Calculated properties

Crystal, Space group, System, Theory, Remark, Result, lab value
hafnium vanadium oxide (HfVO4), #14, -, WC, -, electron spin polarization in an energy window around EF 98.09 %; largest on-site spin moment 0.967 μ_B, -
intermetallic Co2CuAg, #156, -, LAK, doubtful, electron spin polarization in an energy window around EF -50.30 %, -
intermetallic MnPd2Ni, #25, -, DFT (PBEsol), doubtful, electron spin polarization in an energy window around EF -12.48 %, -
spinel-type Fe2AlO4, -, +3.6% shear strain between [001] and [110], DFT (PBEsol), "doubtful: the average over energy may be far from the value at the Fermi level itself, and can even change the other way", electron spin polarization in an energy window around EF -70.97 %, -
BaCaVO4, I4mm, -3% biaxial strain in the (100) plane, DFT (PBEsol), -, electron spin polarization in an energy window around EF 82.50 %; largest on-site spin moment 0.687 μ_B; mean in-plane stress σ∥ (positive = tensile) -7.979 GPa, -
intermetallic MnFePd6, #225, -1.5% biaxial strain in the (001) plane, DFT (PBEsol), doubtful, electron spin polarization in an energy window around EF -23.67 %, -
MnFe2Co2, Fmmm, -, DFT (PBEsol), -, electron spin polarization in an energy window around EF 4.68 %; largest on-site spin moment 2.363 μ_B, -
H2CoO2, P-3m1, -1.5% biaxial strain in the (0001) plane, DFT (r2SCAN), -, electron spin polarization in an energy window around EF -100 %; largest on-site spin moment 2.703 μ_B, -
dimanganese phosphide (Mn2P), #189, spins ferromagnetic, revTPSS, -, electron spin polarization in an energy window around EF 53.49 %; largest on-site spin moment 2.692 μ_B, "Mn2P (hexagonal, P-62m): ordered moment 1.68 μB (for Mn, 4.2 K, Mn II site)"
Zr3V3C4, P3m1, on the lattice of Zr3Ti3C4, DFT (PBEsol), -, electron spin polarization in an energy window around EF 28.56 %; largest on-site spin moment 0.883 μ_B, -
intermetallic Fe2CoNi, #123, -, r²SCAN+rVV10, doubtful, electron spin polarization in an energy window around EF -72.47 %, -
intermetallic MnFe3Pd2Pt2, #99, "-3.6% uniaxial strain along [001], other dimensions held", DFT (PBE), -, electron spin polarization in an energy window around EF -50.94 %; largest on-site spin moment 3.649 μ_B; E(ε) − E(0) 15.93 meV/atom; uniaxial stress (tension positive) -10.28 GPa, -